Simulation summary

Q: What does GGA-PBE give for GePbSi14 [No. 111] ([001] axis strained uniaxially by +1.6%) (remark: doubtful: the gap is so narrow that the bands may be crossed or inverted)?
A: The theoretical minimum direct band gap is 0.036 eV.